DFT results

the gas-phase reaction PH2(CF3) → PH + CHF3 was studied in PBE0-D3(BJ) (remark: not checked against measurements), where its ΔH(298 K) of reaction equals 178.7 kJ/mol and its reaction entropy ΔSr (298 K, 1 bar) equals 144 J/(mol K). the gas-phase addition of NH3 to WO2Cl2 to form WO(NH2)(OH)Cl2 was studied in r2SCAN-D4//ωB97X-D3(BJ) (remark: not checked against measurements), where its molar reaction enthalpy ΔrH at T = 298 K equals -11.1 kJ/mol. Within CCSD(T)//PBE0-D3(BJ), the gas-phase reaction TeMe2 + H2O → TeMe(OH) + CH4 (remark: not checked against measurements) is found to have a ΔH(298 K) of reaction of 19.2 kJ/mol. the gas-phase reaction WCl6 + SiH4 → WHCl5 + SiH3Cl was studied in ωB97M-V//PBE0-D3(BJ) (remark: not checked against measurements), where its ΔH(298 K) of reaction equals -19.6 kJ/mol, its free energy change ΔG for the reaction at 298 K, 1 bar equals -34 kJ/mol, its free energy change ΔG for the reaction at 500 K, 1 bar equals -44 kJ/mol and its free energy change ΔG for the reaction at 700 K, 1 bar equals -54 kJ/mol. the gas-phase reaction Sc(OEt)3 + H2O → Sc(OH)(OEt)2 + EtOH was studied in r2SCAN-D4//PBE0-D3(BJ) (remark: not checked against measurements), where its ΔH(298 K) of reaction equals 9.9 kJ/mol. Within PW6B95-D3(BJ)//ωB97X-D3(BJ), the gas-phase reaction Ru(C2H5)Cp(CO)2 + HOSiH2OSiH2OH → Ru(OSiH2OSiH2OH)Cp(CO)2 + C2H6 (second reactant: a molecular model of a pair of neighbouring silanols; surface modeled: silica) (remark: not checked against measurements) is found to have a molar reaction enthalpy ΔrH at T = 298 K of -34.8 kJ/mol. Within ωB97M-V//ωB97X-D3(BJ), the gas-phase oxidative addition Ru(Me-amd)2(CO) + SiH4 → RuH(Me-amd)2(SiH3)(CO) (Me-amd: N,N'-dimethylacetamidinate) (remark: this method missed its lab check on transition metals' reaction enthalpies; a species has a lower, rearranged form; the bond is only partly broken in the product) is found to have a molar reaction enthalpy ΔrH at T = 298 K of -104.3 kJ/mol, a reaction free energy ΔG at 100 °C and 1 bar of -40.5 kJ/mol, a reaction free energy ΔG at 200 °C and 1 bar of -24.3 kJ/mol, a reaction free energy ΔG at 300 °C and 1 bar of -8.4 kJ/mol and a reaction free energy ΔG at 400 °C and 1 bar of 7.2 kJ/mol. the gas-phase oxidative addition Rh(C2H4)(acac) + SiH2Cl2 → RhH(SiHCl2)(C2H4)(acac) (acac: acetylacetonate) was studied in r2SCAN-D4//ωB97X-D3(BJ) (remark: the same calculation in ωB97M-V missed its lab check on transition metals' reaction enthalpies; the bond is only partly broken in the product), where its molar reaction enthalpy ΔrH at T = 298 K equals -200.1 kJ/mol. the gas-phase reaction SnH3(NHtBu) → SnH2 + tBuNH2 was studied in ωB97M-V//PBE0-D3(BJ) (remark: not checked against measurements), where its ΔH(298 K) of reaction equals 67.3 kJ/mol, its free energy change ΔG for the reaction at 298 K, 1 bar equals 22 kJ/mol, its free energy change ΔG for the reaction at 500 K, 1 bar equals -10 kJ/mol and its free energy change ΔG for the reaction at 700 K, 1 bar equals -40 kJ/mol. the protolytic elimination of CH3CHCH2 from Rh(CH2CHCH2)(CO)2 + CH3OH to form Rh(CH3O)(CO)2 in the gas phase was studied in CCSD(T)//ωB97X-D3(BJ) (remark: the same calculation in ωB97M-V missed its lab check on transition metals' reaction enthalpies), where its molar reaction enthalpy ΔrH at T = 298 K equals 113.7 kJ/mol. the gas-phase reaction SiH(CH3)3 → Si(CH3)3 + H was studied in optB88-vdW//PBE0-D3(BJ) (remark: not checked against measurements), where its enthalpy change for the reaction at 298 K equals 384.1 kJ/mol. the gas-phase reaction Hf(N(CH3)2)3Cp + Si(NH2)4 → Hf(NHSi(NH2)3)(N(CH3)2)3 + CpH (second reactant: a molecular model of an amino group; surface modeled: silicon nitride) was studied in ωB97M-V//ωB97X-D3(BJ) (remark: not checked against measurements; the new group bends back onto the metal, which a surface may not allow), where its molar reaction enthalpy ΔrH at T = 298 K equals 38.8 kJ/mol, its reaction free energy ΔG at 100 °C and 1 bar equals 31.5 kJ/mol, its reaction free energy ΔG at 200 °C and 1 bar equals 30.7 kJ/mol, its reaction free energy ΔG at 300 °C and 1 bar equals 30.2 kJ/mol and its reaction free energy ΔG at 400 °C and 1 bar equals 29.9 kJ/mol. Within CCSD(T)//ωB97X-D3(BJ), the gas-phase ligand exchange SiHCl3 + Al(CH3)3 → SiHCl2CH3 + Al(CH3)2Cl (remark: not checked against measurements) is found to have a molar reaction enthalpy ΔrH at T = 298 K of -94.7 kJ/mol. Within CCSD(T)//PBE0-D3(BJ), the gas-phase reaction SnEt2 → SnHEt + C2H4 (remark: not checked against measurements) is found to have a ΔH(298 K) of reaction of 106.8 kJ/mol. Within PW6B95-D3(BJ)//ωB97X-D3(BJ), the gas-phase abstraction IrF6 + H → IrF5 + HF (remark: the same calculation in ωB97M-V missed its lab check on transition metals' reaction enthalpies; a ground state's spin is unsure; strong spin-orbit coupling is left out) is found to have a molar reaction enthalpy ΔrH at T = 298 K of -240.7 kJ/mol. Within rev-vdW-DF2//PBE0-D3(BJ), the gas-phase reaction Al(acac)Cl2 → Al(CH3)Cl2 + CH3C(O)CHCO (acac: acetylacetonate) (remark: not checked against measurements) is found to have an enthalpy change for the reaction at 298 K of 339.6 kJ/mol.